Calculated properties

## Rb2LiTiCl6(10-10) surface (P-3m1, #164), 12.1 Å thick film
SOGGA results
maximum local spin moment: 0.850 μ_B

## V2Pt3S3Se7 (Cm, #8), free-standing 2D crystal, 2-layer slab
r²SCAN+D3(BJ)-ATM results
remark: doubtful
IP: 5.40 eV

## Ca2Rh4InSb3 (P-4m2, #115), neutral Sb vacancy defect (v_Sb) (5-fold site), supercell of 30 atoms
r²SCAN results
avg. 1NN radial relaxation around the defect (+ outward, − inward): -0.104 Å
largest host-atom relaxation distance: 0.145 Å

## Ga5Al2Sb7 (P1, #1), Cd-for-Ga substitution (Cd_Ga) (site 1 of 3), site fraction 1/10
r²SCAN results
energy of substitution: 0.69 eV

## Hf3TiS4Se4 (Cm, #8), free-standing 2D crystal, 2-layer slab
MVS results
conduction-band effective mass: 0.56 m_e

## ScRh3 (Pm-3m, #221)
optB88-vdW results
electronic density of states near the Fermi level (within about 0.2 eV): 0.873 states/eV per atom
mean magnitude of the group velocity on the Fermi surface: 4.167 10⁵ m/s

## Ba3Pt7Pd2 (C2/m, #12), neutral Pt vacancy defect (v_Pt) (7-fold site), supercell of 36 atoms
GGA-PBEsol results
electronic density of states near the Fermi level (within about 0.4 eV): 0.538 states/eV per atom

## Cs2PbCl2Br2(100) surface (I4/mmm, #139), 8.4 Å thick film
HSE results
γ_surf: 0.12 J/m2

## InGaBAs3 (Imm2), Cd substituting for In, 1 in 5
HSE results
remark: doubtful
net spin magnetic moment per cell: 0.250 μ_B
maximum local spin moment: 0.042 μ_B

## SrBi2O4 (R-3m, #166), free-standing 2D crystal, 2-layer slab
rVV10 results
E_vac − E_CBM: 2.34 eV

## PtNi6Ge (P-6m2, #187), neutral Ni vacancy defect (v_Ni) (site 1 of 2), 24-atom supercell, referenced to the pure elements
PET-OMat-S (machine-learned potential) results
defect formation enthalpy ΔHf: 1.14 eV

## Cr2B (Fddd), (010) surface, 7.3 Å film
TASK results
work function: 3.26 eV
observed: Cr2B (Fddd): work function 2.46 eV (extrapolated to 0 K from linear high-temperature dependence)

## SrPd2SnAs (Cmme, #67), Si-for-As substitution (Si_As), site fraction 1/6
HSE results
electronic density of states near the Fermi level (within about 0.4 eV): 0.386 states/eV per atom

## Mg3Y3PtCuAl (P3), neutral Pt-on-Mg antisite, 27-atom cell
r²SCAN+rVV10 results
electronic density of states near the Fermi level (within about 0.4 eV): 0.654 states/eV per atom

## Pb6SSe3Te2 (C2/m)
PET-OMat-S (machine-learned potential) results
incompressibility: 41 GPa

## Cu2ZnSnS4 (I-42m, #121), Mo-for-Zn substitution (Mo_Zn), site fraction 1/5
DFT-LDA results
remark: doubtful: the moment doesn't fit the electron count, so bands are partly filled on this k-mesh
net spin magnetic moment per cell: 1.109 μ_B
maximum local spin moment: 0.716 μ_B

## Ba2LaNbO6 (C2/m, #12), Sr-for-Ba substitution (Sr_Ba), site fraction 1/6
WC results
calculated largest Eg near the Fermi energy: 3.070 eV
calculated E_gap (HOMO-LUMO): 3.070 eV

## Rb2TiBr4I2 (C2/m)
AM05 results
remark: doubtful
harmonic average of the effective mass of holes over crystal directions: 1.503 m_e

## Cd3ZnO4 (Cmmm, #65), neutral antisite Zn on the Cd sublattice (Zn_Cd) (site 1 of 2), 32-atom supercell, referenced to the pure elements
HSE results
remark: doubtful: it includes the strain energy of another functional's geometry
defect formation enthalpy ΔHf: -0.58 eV

## GaAlAsSb (R3m, #160)
r²SCAN results
cell parameter a: 4.187 Å
lattice constant c: 41.01 Å

## In3SbTe2 (P-3m1), (10-10) surface, 7.5 Å film
HSE results
remark: doubtful: this k-mesh is coarse for a metal
IP: 4.43 eV

## Bi4Si3O12 (I-43d), Rh substituting for Si, 1 in 6
revM11 results
calculated E_gap (HOMO-LUMO): 7.959 eV
net spin magnetic moment per cell: 1 μ_B
maximum local spin moment: 0.624 μ_B

## Y3RuAl3Sn2 (P-62m, #189)
PET-MAD-S 1.6 (machine-learned potential) results
lowest Γ-point phonon frequency excluding acoustic modes (imaginary reported as negative): 108.1 cm-1

## Zn6S5Se (P31m, #157), neutral antisite Se on the S sublattice (Se_S) (site 1 of 2), supercell of 36 atoms
HSE results
calculated largest Eg near the Fermi energy: 3.177 eV
calculated E_gap (HOMO-LUMO): 3.177 eV